DFT results

Formula & System & Method & Remark & Lower limit of log10 of the uptake rate on TiN(100) over that on SiO2 at 150 °C & Lower limit of log10 of the uptake rate on TiN(100) over that on SiO2 at 250 °C & log10(r_TiN(100)/r_SiO2) upper bound (150 °C) & log10(r_TiN(100)/r_SiO2) upper bound (250 °C) \\
\hline
bare TiN(100) versus amorphous SiO2 with 4.1 OH per nm² & initial uptake of (1-ethyl-1,4-cyclohexadiene)(ethylbenzene)ruthenium after the inhibitor (dimethylamino)trimethylsilane (100 Pa; a full layer wherever it stays), precursor at 10 Pa & transition-state theory on rev-vdW-DF2//r2SCAN+rVV10 (no better than guessing on published processes) & this method missed its lab check on sticking probabilities; first steps on ideal surfaces, not a film's selectivity; one patch of a glass that a learned potential made; the limits are for a further step that takes 1 s or no time; the reference surface relaxed to a lower form; the slab has a lower form; this approach missed its lab check on selectivity; uptake on SiO2 is rough; uptake on TiN(100) may be too low & 36.1 & 29.4 & 40.4 & 32.8 \\